Computed values

optB88-vdW predicts that cubic MgTi<sub>3</sub>C (Pm-3m, no. 221) has an electronic DOS in a window of about ±0.2 eV centered on the Fermi energy of 0.613 states/eV per atom.
DFT-HSE06 gives tetragonal AgW<sub>2</sub>Ta<sub>2</sub> (I4/mmm, no. 139) an electronic DOS in a window of about ±0.2 eV centered on the Fermi energy of 0.565 states/eV per atom.
DFT-r2SCAN predicts that rhombohedral GaIn<sub>3</sub>Sb<sub>4</sub> (R-3m, no. 166) has an electronic DOS in a window of about ±0.2 eV centered on the Fermi energy of 0.591 states/eV per atom.
rev-vdW-DF2 predicts that tetragonal Mn<sub>2</sub>NbZr (P4/mmm, no. 123) has an electronic DOS in a window of about ±0.2 eV centered on the Fermi energy of 0.837 states/eV per atom, an avg. Fermi velocity v<sub>F</sub> of 3.607 10⁵ m/s, a spin polarization near the Fermi level of -19.81 % and a largest single-site spin moment (m<sub>max</sub>) of 0.266 Bohr magnetons.
TM gives TaOsP (P-62m) an electronic DOS in a window of about ±0.2 eV centered on the Fermi energy of 0.772 states/eV per atom.
DFT-HSE06 gives tetragonal W<sub>3</sub>Si<sub>4</sub> (I4/mmm, no. 139) an electronic DOS in a window of about ±0.2 eV centered on the Fermi energy of 0.161 states/eV per atom, a Voigt–Reuss–Hill shear modulus of 198.6 GPa, a Young's modulus (Voigt–Reuss–Hill average) of 472.9 GPa, a second-order elastic constant C<sub>11</sub> of 427.2 GPa, a second-order elastic constant C<sub>12</sub> of 167.8 GPa and a second-order elastic constant C<sub>13</sub> of 145.4 GPa.
DFT-r2SCAN gives hexagonal Hf<sub>3</sub>CN<sub>2</sub> (P-62m, no. 189) an electronic DOS in a window of about ±0.2 eV centered on the Fermi energy of 0.638 states/eV per atom, an orientationally averaged unscreened plasma frequency of 4.605 eV, a ħω_p,ab of 4.025 eV, a bare c-axis plasma frequency ω<sub>p</sub>,c of 5.586 eV, a mean ρ<sub>0</sub> × λ over crystal directions of 9.912 10⁻¹⁶ Ω m² and a bulk resistivity × MFP, basal plane of 13.54 10⁻¹⁶ Ω m².
BLYP predicts that tetragonal IrCrTa<sub>2</sub> (P4/mmm, no. 123) (-3.6% (001) biaxial strain) has an electronic DOS in a window of about ±0.2 eV centered on the Fermi energy of 0.698 states/eV per atom, an avg. Fermi velocity v<sub>F</sub> of 3.370 10⁵ m/s, a strain energy E<sub>s</sub> of 28.16 meV per atom and an average of the two in-plane principal stresses (tension taken as positive) of -8.833 GPa.